DFT results

Within r2SCAN ΔSCF on r2SCAN+rVV10 geometries, an N atom (in a molecule with no bond to the surface; bonded to H and 2 C; accepting an H bond from O, donating an H bond to O) of intact adsorbed HNMe2 on OH- and H-passivated Si(100)-2×1 (one of each per dimer, OH lining one side of the row and H the other) (coverage 0.85 per nm²) (remark: not checked against measurements; the surface is metastable, as it has a lower form) is found to have a core-level N 1s binding-energy shift relative to N bonded to H and 2 C in gaseous HNMe2 of -0.64 eV, an initial-state part of the N 1s shift (relative to N bonded to H and 2 C in gaseous HNMe2) of 0.99 eV and a final-state (screening) part of the N 1s shift (relative to N bonded to H and 2 C in gaseous HNMe2) of -1.63 eV.

Within PBEsol ΔSCF on r2SCAN+rVV10 geometries, an N atom (bonded to 2 C and Ta; accepting an H bond from O; one of 3 alike) of intact adsorbed Ta(NtBu)(NMe2)3 on hydroxylated α-Al2O3(0001) termination with 15.3 μ-OH/nm² (coverage 0.73 per nm²) (remark: not checked against measurements) is found to have a core-level N 1s binding-energy shift (relative to N bonded to 2 C and Ta in gaseous Ta(NtBu)(NMe2)3) of -0.85 eV.

Within r2SCAN ΔSCF, a nearest-neighbor N_i–Nb_Hf pair in monoclinic hafnia [#14] (charge 0, on the O site with 3 Hf at 2.04 to 2.14 Å, atom: N with 1 O at 1.47 Å, 1 Nb at 2.02 Å and 2 Hf at 2.17 to 2.24 Å, part of the defect) (remark: such values missed their lab check) is found to have a N 1s binding energy minus that of nitrogen substituting for oxygen in charge state -1 of 2.81 eV, an initial-state N 1s binding-energy shift with respect to the N_O defect with charge -1 of 2.67 eV and a final-state component of the N 1s CLS (vs. N_O with q = -1) of 0.14 eV.

An N atom (bonded to 4 Si at 1.73 to 1.93 Å; 5.0 Å from the defect's centre; 5.5 Å into the amorphous Si3N4 from the interface at the metal face (0001) of Al0.25Ga0.75N) at an N vacancy (charge +3; 3.7 Å into the amorphous Si3N4 from the interface at the N face (000-1) of Al0.25Ga0.75N) in a stack of Si3N4 on polar Al0.25Ga0.75N surfaces was studied in r2SCAN ΔSCF on HSE06 geometries (remark: atoms' shifts narrowly missed their lab check; one small model of the interface; includes a wider rearrangement of the stack; atoms move off their sites; a bond of the stack has broken; includes this model's interface dipole), where its ΔBE(N 1s) vs. the interior average of defect-free Al0.25Ga0.75N equals 2.94 eV.

A nearest-neighbor N_C–Ga_Si pair in 4H-silicon carbide (4H polytype, charge 0, on the Si site with 4 C at 1.89 to 1.90 Å and the C site with 4 Si at 1.88 to 1.90 Å, atom: N with 3 Si at 1.85 Å and 1 Ga at 2.09 Å, part of the defect) was studied in HSE06 ΔSCF on r2SCAN geometries (remark: such values missed their lab check), where its N 1s binding energy minus that of nitrogen substituting for carbon in charge state +1 equals -0.95 eV.

An N atom (in C7H13N2Zr; bonded to 2 C and Zr; accepting an H bond from N) of the adsorbed product of the step N-Zr(C5H5)(NMe2)2* + NH3 → N-Zr(C5H5)(NH2)(NMe2)* + HNMe2 (earlier: ZrCp(NMe2)3 binds at N-H and loses NMe2 as HNMe2) on Si3N4(0001) (β phase, NH2: 6.0 nm⁻², NH: 6.0 nm⁻²) (coverage 0.67 per nm²) was studied in HSE06 ΔSCF on r2SCAN+rVV10 geometries (remark: not checked against measurements; the product may have lower forms), where its N 1s core-level shift (CLS) vs. gas-phase CpZr(NMe2)3 N bonded to 2 C and Zr, mean of 3 alike atoms equals -1.04 eV.

Within r2SCAN ΔSCF on r2SCAN+rVV10 geometries, an N atom (in C8H24N4Ta; bonded to 2 C and Ta, and to Mo of the surface; N-C 1.45 to 1.47 Å, N-Ta 2.35 Å, N-surface Mo 2.19 Å) of reacted Ta(NMe2)5 (split into C8H24N4Ta (on Mo) and C2H6N (on Mo)) on adsorbate-free Mo(110) (coverage 0.89 per nm²) (remark: not checked against measurements; other products may be lower) is found to have a core-level N 1s binding-energy shift (relative to N bonded to 2 C and Ta in gaseous Ta(NMe2)5, a mean over 5 such atoms, after adding the adsorbate-free surface's work function) of 0.36 eV, an initial-state part of the N 1s shift (relative to N bonded to 2 C and Ta in gaseous Ta(NMe2)5, a mean over 5 such atoms, after adding the adsorbate-free surface's work function) of 2.44 eV and a final-state (screening) part of the N 1s shift (relative to N bonded to 2 C and Ta in gaseous Ta(NMe2)5, a mean over 5 such atoms, after adding the adsorbate-free surface's work function) of -2.08 eV.

An N atom (in C7H12HfNO; bonded to 2 C and Hf; accepting an H bond from O) of the adsorbed product of the step O-Hf(C5H5)(NMe2)2* + H2O → O-Hf(C5H5)(NMe2)(OH)* + HNMe2 (earlier: HfCp(NMe2)3 binds at O-H and loses NMe2 as HNMe2) on a-Ta2O5 (4.7 OH/nm²) (coverage 0.79 per nm²) was studied in HSE06 ΔSCF on r2SCAN+rVV10 geometries (remark: not checked against measurements; one small patch, and a learned potential made the glass; the surface is metastable, as it has a lower form; the product may have lower forms), where its core-level shift of N 1s, referenced to N bonded to 2 C and Hf in isolated HfCp(NMe2)3, mean of 3 such atoms equals 0.00 eV.